formula, system, theory, harm. freq. [cm⁻¹], Morse-corrected vibrational frequency [cm⁻¹], "harmonic freq. (deuterated, H → D) [cm⁻¹]"
otherwise H-terminated Si(110), "band of the antisymmetric Si-H stretch of SiH2 bonded to C and Si (one mode per cell) at the reacting site before the step SiH2CH3* → SiH* + CH4(g) (at two bonded surface atoms (Si-SiH2CH3 and Si-H)), slab model with a cell area of 1.3 nm²", r²SCAN+rVV10, 2207, 2130, 1594